Simulation summary

Calculations on Fe2AlO4 spinel in Fd-3m, cubic with PBE+U yield a net spin moment of 1.29 μB per atom.